Computed values

r2SCAN+rVV10 run on a single Hf adatom on Cu(110) (remark: the adatom is metastable, as it's lower once it enters or rearranges the surface; the adatom is partly embedded, or the surface buckles under it) finished: closest Cu separation at the energetically most favourable adsorption site = 2.53 Å, Δz from the clean surface's topmost atom, at the most stable binding site = 0.90 Å, QTAIM (Bader) charge at the minimum-energy site = 1.33 e, abs(m_s) of the adatom from Hirshfeld partitioning, lowest-energy adsorption site = 0.00 Bohr magnetons